DFT results

Calculations on HgCmF₅ (space group P6₃/mmc) with DFT-r2SCAN yield a bulk modulus B0 of 113 GPa.

Calculations on KBS₂ (potassium metathioborate) (space group C2/c) with r2SCAN+rVV10 yield a bulk modulus B0 of 27 GPa.